compound  symmetry  case  theory  calculated energy band gap [eV]
CuAs2O4  P42/mbc  +1.5% biaxial strain in the (110) plane  rev-vdW-DF2  0.58
C2P2O6Te2  No. 15  under an applied pressure of 6 GPa  HISS+SOC  2.89
La2STeH2  P-3m1  +3% uniaxial strain along [1-100]  PBEsol+D3(BJ)  1.69
ordered Sr0.2Ca0.8Ag  No. 123  under biaxial strain of +0.5% in the (001) plane  GGA-PBEsol  0.00
TaSe5  Cmcm  -  r2SCAN+D3(BJ)-ATM  0.00
ordered Cs0.5Rb0.5CdSb0.5P0.5  No. 164  lattice fixed to that of CsRbZn2SbP  GGA-PBEsol  0.00
ScAuAl  P-62m  -  HSE12s  0.00
CBrN  No. 160  -  r2SCAN+D3(BJ)  5.68